- Hf2ZrCN2 in C2/c: DFT (r2SCAN) volume 12 Å³ per atom
- CsSc₁₀Te₁₂ in P2/m: DFT (r2SCAN) net moment 0.0 μB per atom
- Cu₄Be₃Sn in P4/nmm: r2SCAN+rVV10 net moment 0.0 μB per atom
- Al₄Sb₃As in P4̄3m, (100) surface: the study of adsorption in HSE06+D4 (starting from r2SCAN+rVV10's structures) adsorption energy of O by HSE06+D4 -2.30 eV, adsorption energy of S by HSE06+D4 -2.32 eV, adsorption energy of O less that of S by HSE06+D4 0.02 eV
- Sc₁₀Zr₅Ru₁₀Ag₉Si in I4, (001) surface: BEEF-vdW, on RPBE's structures adsorption energy of H by BEEF-vdW -0.09 eV, adsorption energy of CO by BEEF-vdW -1.51 eV, adsorption energy of H less that of CO by BEEF-vdW 1.42 eV
- HgCd3Te4 in P-43m: r2SCAN+rVV10 density 6.28 g/cm³, energy above competing phases 4 meV/atom, cohesive energy 2.27 eV/atom
- SnVO4 in Cmmm: hybrid DFT (HSE06) (remark: the magnetic order is undecided) largest atomic moment 0.81 μB, magnetisation 0.18 T, lead of parallel spins over the best other order 0.0 meV per magnetic atom
- Y₂ScIrO₆ in P2₁/c: DFT (r2SCAN) density 7.14 g/cm³, energy above competing phases 64 meV/atom, cohesive energy 6.71 eV/atom
- CePt₈ in P3̄1m: DFT (r2SCAN) energy of formation -0.4 eV per atom
- Rb3Zr2I7 in C2/c: r2SCAN+rVV10 energy of formation -1.3 eV per atom
- SrYSc₂Si₂S₂ in Pmmn: DFT (r2SCAN) shear modulus 56 GPa, Young's modulus 138 GPa
- Na₃Mg₂Zr₈Cd₃N₄ in P6̄m2: DFT (r2SCAN) volume 20 Å³ per atom
- KCa₃CeV₃O₁₃ in P1̄: r2SCAN+U bulk modulus 80 GPa
- Zr₇CuC₆ in R3̄: DFT (r2SCAN) energy of formation -0.8 eV per atom
- Mg₂Cd₃Se₅ in I4̄m2: r2SCAN+rVV10 net moment 0.0 μB per atom
- Pt₂B in P3̄m1, (0001) surface: r2SCAN+rVV10 work function 5.4 eV